Cs2VBr2Cl4 (I4/mmm) by HSE → calculated least direct gap 2.08 eV
SbO2(OH) (Fdd2) by HSE → calculated least direct gap 3.16 eV, calculated band gap with spin-orbit coupling 3.17 eV, calculated least direct gap with spin-orbit coupling 3.17 eV